Calculated properties

Calculations on an As vacancy in zinc blende aluminium arsenide (net spin 0 μB at charge +1 and 1 μB at charge 0) with r²SCAN (remark: one charge is never the lowest (negative U); this method missed its lab check) yield a trap level E<sub>t</sub> − E<sub>v</sub> (+1/0) of 1.14 eV and a trap depth E<sub>c</sub> − E<sub>t</sub> (+1/0) of 0.67 eV.

With DD-r²SCAN, we obtain for an Ag substitutional on Zn complexed with a N substitutional on O in wurtzite zinc monoxide in P6<sub>3</sub>mc (in its lowest form at each charge) (remark: its two charges lie on unlike sites or axes; not checked against measurements) a trap level E<sub>t</sub> − E<sub>v</sub> (+2/0) of 1.28 eV, a pressure derivative of the (+2/0) level position above the valence-band maximum of -48 meV/GPa and a pressure dependence of the (+2/0) level depth below E<sub>C</sub>, d(E<sub>C</sub> − E<sub>T</sub>)/dP of 64 meV/GPa.

Calculations on the Pd interstitial in ordered Sc<sub>0.125</sub>Al<sub>0.875</sub>N in Cm (an ordered alloy) with DD-RSH-CAM (remark: a lower state may be missing; not converged with the cell's size; less sure for a partly filled d or f shell; this method missed its lab check) yield a trap level E<sub>t</sub> − E<sub>v</sub> (+1/0) of 2.29 eV and a trap depth E<sub>c</sub> − E<sub>t</sub> (+1/0) of 3.72 eV.

Calculations on a Nb substitutional on La in cubic lanthanum sesquioxide (on the 24d site with 6 O neighbours at a mean 2.45 Å) with r²SCAN with HSE06 band edges (remark: less sure for a partly filled d or f shell; r2SCAN misplaces the host's 4f levels; a charge may not be stable; the host's gap may be too narrow) yield a trap level E<sub>t</sub> − E<sub>v</sub> (+2/+1) of 3.98 eV, a trap depth E<sub>c</sub> − E<sub>t</sub> (+2/+1) of 0.94 eV, a trap level E<sub>t</sub> − E<sub>v</sub> (+1/0) of 4.09 eV, a trap depth E<sub>c</sub> − E<sub>t</sub> (+1/0) of 0.84 eV, a trap level E<sub>t</sub> − E<sub>v</sub> (-1/-2) of 4.71 eV and a trap depth E<sub>c</sub> − E<sub>t</sub> (-1/-2) of 0.22 eV.

With DD-r²SCAN, we obtain for a Li substitutional on Ga complexed with a Zr substitutional on Ga in β-gallium sesquioxide (in its lowest form at each charge) (remark: its two charges lie on unlike sites or axes; not checked against measurements) a trap level E<sub>t</sub> − E<sub>v</sub> (0/-1) of 1.98 eV, a pressure derivative of the (0/-1) level position above the valence-band maximum of 15 meV/GPa and a pressure dependence of the (0/-1) level depth below E<sub>C</sub>, d(E<sub>C</sub> − E<sub>T</sub>)/dP of 30 meV/GPa.

With HSE, we obtain for an Ag substitutional on Al in ordered In<sub>0.75</sub>Al<sub>0.25</sub>As in P-43m (an ordered alloy) (remark: spin-orbit coupling matters here, and is left out; less sure for a partly filled d or f shell) a trap level E<sub>t</sub> − E<sub>v</sub> (-1/-2) of 0.50 eV and a trap depth E<sub>c</sub> − E<sub>t</sub> (-1/-2) of 0.54 eV.

Calculations on the Ta interstitial in rhombohedral dibismuth triselenide in R-3m with r²SCAN+rVV10 with HSE06 band edges (remark: a lower state may be missing; spin-orbit coupling matters here, and is left out; less sure for a partly filled d or f shell; a charge may not be stable; this method missed its lab check) yield a trap level E<sub>t</sub> − E<sub>v</sub> (+4/+3) of 0.66 eV and a trap depth E<sub>c</sub> − E<sub>t</sub> (+4/+3) of 0.15 eV.

Calculations on a Cr substitutional on Zr in ordered Hf<sub>0.5</sub>Zr<sub>0.5</sub>O<sub>2</sub> in Cmmm with DD-RSH-CAM (remark: less sure for a partly filled d or f shell; this method missed its lab check) yield a trap level E<sub>t</sub> − E<sub>v</sub> (+2/-1) of 1.47 eV, a trap depth E<sub>c</sub> − E<sub>t</sub> (+2/-1) of 5.05 eV, a trap level E<sub>t</sub> − E<sub>v</sub> (-1/-2) of 5.13 eV and a trap depth E<sub>c</sub> − E<sub>t</sub> (-1/-2) of 1.39 eV.

Calculations on a P interstitial in zinc blende gallium monophosphide in F-43m (net spin 0 μB at charge +1 and 1 μB at charge 0, in a metastable form at charge 0) with HSE yield a trap level E<sub>t</sub> − E<sub>v</sub> (+1/0) of 1.64 eV and a trap depth E<sub>c</sub> − E<sub>t</sub> (+1/0) of 0.62 eV.

With r²SCAN+rVV10 on r²SCAN geometries, we obtain for an added Zr atom in a-HfO<sub>2</sub> (mean over cells' lowest sites) (remark: not checked against measurements; a learned potential made the glass; charge or spin leaves the guest in some cells; a charge between them is left out, as it didn't stay on the guest) a trap level E<sub>t</sub> − E<sub>v</sub> (+3/+1) of 3.36 eV.

With r²SCAN, we obtain for a Mg substitutional on Zr complexed with a Ti substitutional on Zr in monoclinic zirconium(IV) oxide in P2<sub>1</sub>/c (in its lowest form at each charge) (remark: not checked against measurements) a trap level E<sub>t</sub> − E<sub>v</sub> (0/-2) of 0.55 eV, a pressure derivative of the (0/-2) level position above the valence-band maximum of 7 meV/GPa and a pressure dependence of the (0/-2) level depth below E<sub>C</sub>, d(E<sub>C</sub> − E<sub>T</sub>)/dP of -6 meV/GPa.

Calculations on Al on Ge's site next to In on Ge's site in diamond-cubic Ge in Fd-3m (net spin 1 μB at charge -1 and 0 μB at charge -2) with HISS (remark: the pair isn't bound at some charges; this method missed its lab check) yield a trap level E<sub>t</sub> − E<sub>v</sub> (-1/-2) of 0.60 eV and a trap depth E<sub>c</sub> − E<sub>t</sub> (-1/-2) of 0.47 eV.